Calculated properties

Calculations on FeCo2Al4 (I4/mmm) with BEEF-vdW yield a formation energy per atom of -0.41 eV/atom. Measurements on KAlO2 (Pbca) find a formation enthalpy of -1141 kJ/mol, or -2.956 eV/atom (298 K). With WC, we obtain for KAlO2 (C2) (remark: doubtful: it includes the strain energy of another functional's geometry) a formation energy per atom of -2.42 eV/atom. With DFT-r2SCAN, we obtain for Sr2Nb2O7 (C2/m) a formation energy per atom of -3.13 eV/atom. Calculations on Sr3Hf2PbO9 (P-3m1) with r2SCAN+rVV10 yield a formation energy per atom of -3.08 eV/atom. Calculations on Ti4CuZn (P4/mmm) with DFT-r2SCAN yield a formation energy per atom of -0.16 eV/atom. Calculations on Ti2WC2 (R3m) with OFR2 yield a formation energy per atom of -0.75 eV/atom. Calculations on Ca4SrO5 (I4/m) with DFT-HSE06 (remark: doubtful: it includes the strain energy of another functional's geometry) yield a formation energy per atom of -2.93 eV/atom. Calculations on HfGe2TiO8 (Cmm2) with DFT-r2SCAN yield a formation energy per atom of -2.68 eV/atom. With DFT-HSE06, we obtain for Cd4SeTe3 (P4/mmm) a formation energy per atom of -0.43 eV/atom. Calculations on WSSe (C2/m) with r2SCAN+rVV10 yield a formation energy per atom of -0.51 eV/atom. With vdW-DF-C09, we obtain for Pd3Zn2Al (Cmmm) a formation energy per atom of -0.74 eV/atom. With DFT-PBEsol, we obtain for luzonite-type In3GaAs4 (P-43m) a formation energy per atom of -0.21 eV/atom. Measurements on BaO2 (I4/mmm) find a formation enthalpy of -634.3 kJ/mol (single crystal, 298 K). With DFT-PBEsol, we obtain for BaO2 (Fm-3m) (remark: doubtful: a missing or small moment may come from starting with too little spin, or none) a formation energy per atom of -1.15 eV/atom. Calculations on Fe2Co3Ni (C2/m) with WC (remark: doubtful: it includes the strain energy of another functional's geometry) yield a formation energy per atom of 0.01 eV/atom. With DFT-PBEsol, we obtain for TiMoInC (P6_3mc) a formation energy per atom of -0.49 eV/atom. With rev-vdW-DF2, we obtain for In2AlPAs2 (Cm) a formation energy per atom of -0.30 eV/atom. With PET-OMAD-S+D3(BJ) (machine-learned potential), we obtain for YZnAsS (R-3m) a formation energy per atom of -1.20 eV/atom. Calculations on In5GaAs2Sb4 (Cm) with r2SCAN+D3(BJ) yield a formation energy per atom of -0.24 eV/atom. With DFT (LDA), we obtain for GaAl2N2P (P2_1) a formation energy per atom of -0.97 eV/atom. Calculations on Tl3SeCl (C2/m) with DFT (LDA) (remark: doubtful: it includes the strain energy of another functional's geometry) yield a formation energy per atom of -0.52 eV/atom. With DFT-r2SCAN, we obtain for CsIrS2 (P6_3/mmc) a formation energy per atom of -0.83 eV/atom. Calculations on FeInF6 (R-3) with DFT-PBEsol (remark: not the ground state) yield a formation energy per atom of -2.30 eV/atom. With DFT-r2SCAN, we obtain for Cu2GeSSe2 (Imm2) a formation energy per atom of -0.32 eV/atom. Calculations on Mg3ZnTe4 (Cm) with DFT-PBEsol yield a formation energy per atom of -0.70 eV/atom. With DFT (LDA), we obtain for SnIn4Se7 (P-3m1) a formation energy per atom of -0.47 eV/atom. With DFT-r2SCAN, we obtain for LiBiF4 (I41/amd) a formation energy per atom of -2.70 eV/atom. Calculations on Zr2Ta3Ir (R-3m) with optB88-vdW (remark: doubtful: it includes the strain energy of another functional's geometry) yield a formation energy per atom of -0.38 eV/atom. With DFT-r2SCAN, we obtain for MgAg2GeS4 (I-42m) a formation energy per atom of -0.65 eV/atom. Calculations on Mg2AuAg (Fm-3m) (initial structure: I4/mmm) with OFR2 yield a formation energy per atom of -0.41 eV/atom. With LAK, we obtain for Ag3BiS4 (C2/m) (remark: doubtful: it includes the strain energy of another functional's geometry) a formation energy per atom of -0.17 eV/atom. Calculations on YLuNb2O8 (C2) with DFT (LDA) yield a formation energy per atom of -3.48 eV/atom. Calculations on Rh2AgZn3 (Cmmm) with DFT-PBEsol yield a formation energy per atom of -0.33 eV/atom.